Simulation summary

baddeleyite-type HfO$_2$, defect pair of a Sn-on-Hf substitution and a F-on-O substitution (Sn$_{\mathrm{Hf}}$–F$_{\mathrm{O}}$), charge 0, spin 1/2, on the O site with 3 Hf at a mean 2.08 Å, about C1 symmetry, nucleus: O with 2 Hf at 2.01 to 2.10 Å and 1 Sn at 2.05 Å, 2.05 Å from the atom with the most spin | HSE06 (remark: this charge is never the stable one) | Fermi contact hyperfine coupling a$_{iso}$ of ¹⁷O: -71.6 MHz | electron–nuclear dipolar coupling constant T for ¹⁷O (A∥ = A$_{iso}$ + 2T): -11.4 MHz | ¹⁷O quadrupolar coupling constant C$_Q$: -2.29 MHz | asymmetry parameter η: 0.41 | N↑ − N↓ in the atom's Voronoi cell: 0.073 electrons | PAW-sphere s spin population of the atom: 0.008 electrons
bare CoSi2(111), ending in a Si-Co-Si trilayer, ordered monolayer of the thiol C6H6S (R-SH → RS* + ½ H2, R = phenyl) | optB88-vdW on rev-vdW-DF2 geometries (remark: not checked against measurements; a small difference, which magnifies errors) | reaction energy ΔE$_r$ per molecule inserted into the monolayer (from 3.28 to 4.10 molecules/nm², negative if downhill): -1.1 eV
a-InZnO (In:Zn = 5:1), O atom (neighbours In at 2.11 Å (which has 5 O), In at 2.23 Å (5 O), In at 2.30 Å (6 O), In at 2.31 Å (6 O); 2.41 Å from the defect) at interstitial H (charge -1; as H on metal; nearest metals In at 1.9 Å, In at 2.0 Å, In at 2.8 Å, Zn at 3.0 Å and In at 3.2 Å) | r2SCAN (remark: not checked against measurements; a learned potential made the glass; usually not the lowest form at this charge; includes a lasting rearrangement of the glass; without the cell's charged background, about 0.2 eV higher per unit of positive charge; with the core hole its sign may differ) | O 1s binding energy shift in the initial-state approximation, relative to the O mean in the pristine film: -0.14 eV | O 1s binding energy shift in the initial-state approximation, relative to the same atom without the defect: -0.68 eV
gas-phase dissociative electron attachment e⁻ + Y(NH2)(OEt)2 → Y(NH2)(OEt) + OEt⁻ | B2GP-PLYP-D3(BJ)//ωB97X-D3(BJ) (remark: not checked against measurements) | 0 K thermochemical limit for the reaction: 3.21 eV
TiSi2 (Cmcm), interstitial Ar, another low site, Ar takes a site of Si and pushes that atom out, Ar next to 2 Ti and 7 Si, host Si displaced off the lattice sites, 0.69 Å from the nearest ideal Si site | r2SCAN | net Bader charge of argon: -0.30 e | Bader atomic volume of argon: 14.4 Å3
splitting of surface-bound Al(CH$_3$)$_2$Cl into surface-bound Al(CH$_3$)$_2$ and Cl on the Al/Ir-terminated (110) face of IrAl already carrying 9.8 adsorbed fluorine atoms per square nanometer, lateral cell area: 1.02 nm² | rev-vdW-DF2 (remark: this method missed its lab check on clean surfaces' barriers; the layer has a lower arrangement that the search missed; the saddle has no imaginary mode on a rigid slab; the surface itself rearranges; the layer rearranges into a higher form than its reference, and a lower one may exist; the search may have missed a lower arrangement of the layer; may include a further rebuilding of the surface) | transition-state energy referenced to the vapour-phase reactant: -2.47 eV
polar orthorhombic (Pca21) ZrO$_2$ with Ce on 6.25% of the cation sites, (001) film, in-plane biaxial strain +2%, a single quasi-random Zr$_{30}$Ce$_2$O$_{64}$ configuration, best (lowest) unconstrained path found for reversing P in 32 f.u. | HSE06 on r2SCAN+rVV10 geometries (remark: not checked against measurements; the path passes a structure below both polar states) | barrier height for polarization switching: 3.7 meV per formula unit
bare β-Si3N4(10-10), C atom (in a molecule with no bond to the surface; bonded to 3 H and Ga; C-Ga 1.92 Å) of intact adsorbed GaMe3, coverage 0.76 per nm² | r2SCAN on r2SCAN+rVV10 geometries (remark: partly dissociated, with a bond stretched by over 18%; at best metastable, as a reacted form is lower; less sure, as electrons probably drifted into a level that the hole pulls down; a charge-transfer final state, so the main line may lie higher) | Bader charge on core-ionised C, counting the hole's positive charge: -1.24 e | change in adsorbate Bader electron population from the ground state to the core-hole state (overestimates electron transfer): 0.44
trigonal Nb$_2$N (P-31m), C in an interstitial position (C$_{\mathrm{i}}$), another low-energy configuration, substitutional C on the N sublattice with the ejected N left off-lattice, C with 6 Nb and 1 N neighbors and 0.14 Å from the closest N site of the perfect crystal | r2SCAN | shortest C-Nb interatomic distance: 2.15 angstrom | shortest C-N interatomic distance: 2.66 angstrom
cubic Ir (Fm-3m), (111) cleavage through a layer of substitutional Ga on Ir sites, 3.91 Ga atoms/nm² (1 per 4 primitive surface cells), charge-neutral supercell, cleaved between atomic layers 2.22 Å apart | r2SCAN+rVV10 on r2SCAN geometries (remark: not checked against measurements) | change in work of separation per Ga solute atom vs. the undoped crystal, without surface relaxation: -0.51 eV | maximum traction under rigid separation (estimated at the r2SCAN peak-traction opening): 41.8 GPa | relative change in maximum cleavage stress with respect to the pristine crystal, estimated at the separation where the r²SCAN traction peaks: -7.3 %
amorphous Ga-Zn oxide (Ga:Zn = 2:1), O atom (bonded to 1 Ga and 2 Zn at 1.80 to 1.93 Å), defect-free, quenched sample 8 | r2SCAN with semicore states (remark: such values missed their lab check; a learned potential made the glass; the sign means little, as η is near 1) | C_Q(¹⁷O): -3.86 MHz
aqueous oxidation of the Si-Si bond of SiH(OSiH3)2-SiH3 (a cluster model of silicon's native oxide) by H2O2 with F⁻, microsolvated by 3 additional waters, 1 M etchant with its components preassociated, oxidation via a stepwise route | PBE0-D3(BJ)/SMD//B3LYP-D4 (remark: this method missed its lab check; the change with temperature is unreliable) | per-bond log10 TST rate (rate in s⁻¹) for 1 M preassociated etchant at T = 80 °C: 1.8
3C-SiC (F-43m), Au on Si's site, in its lowest form at each charge | DD-r2SCAN (remark: the spin is unsure; not checked against measurements) | relaxation volume of the defect with charge +1, electron chemical potential at the VBM: 8.1 Å3 | relaxation volume in charge state +1 with the Fermi level at the conduction band minimum: 7.8 Å3 | ∂E^f/∂ε$_{biax}$, (001) plane, tensile ε > 0, q = +1, E$_F$ = VBM: -159 meV/% | dE_f/dε for uniaxial stress ∥ [110] (ε > 0 in tension, q = +1, E$_F$ = E$_{VBM}$, min. over orientations): -108 meV/% | max. dE_f/dε over orientations (uniaxial stress ∥ [110], tensile ε > 0, q = +1, E$_F$ = E$_{VBM}$): -61 meV/%
uncovered In$_{0.5}$Ga$_{0.5}$As(110) substrate, recoil ejection of Ga from the surface, θ = 25° from the outward normal, φ random over open azimuths, Ga with 3 Ga-As surface bonds sitting 0.84 Å beneath the highest atom, E$_R$ = 7.027 eV, 1.46 nm² cell, T = 0 K, one trajectory | r2SCAN molecular dynamics | E$_{kin}$,⊥ of the Ga atom at 119.77 fs: 1.63 eV | E$_{kin}$,⊥ of the Ga atom at 145.83 fs: 1.23 eV | E$_{kin}$,⊥ of the Ga atom at 173.98 fs: 0.96 eV | E$_{kin}$,⊥ of the Ga atom at 207.86 fs: 0.79 eV
(101) face of alpha-cristobalite SiO$_2$ carrying 4.9 hydroxyls per square nanometre as single silanols, Ni atom (in H3N2Ni; bonded to 2 N, and to 2 O of the surface) of the adsorbed product of the step O-Ni(acac)* + N2H4 → O-Ni(NHNH2)* + Hacac (earlier: Ni(acac)2 binds at O-H and loses acac as Hacac), areal coverage of 0.61 per square nanometer | r2SCAN+rVV10 (remark: the product may have lower forms) | Ni-N bond length (min): 1.81 angstrom | maximum bond distance r$_{max}$(Ni–N): 1.86 angstrom | d$_{min}$(Ni_ads–O_surf): 1.83 angstrom | d$_{max}$(Ni–O) to the surface: 1.99 angstrom | perpendicular height above the outermost heavy atom of the adsorbate-free substrate: 0.7 angstrom
4-layer MoS$_2$ nanosheet with AbA–BcB–CbC–AcA interlayer registry, site order: bottom to top, uppercase = anion | rev-vdW-DF2 (remark: not checked against measurements; this method probably binds layers somewhat too strongly) | per-interface interlayer cohesive energy: 22.70 meV Å⁻²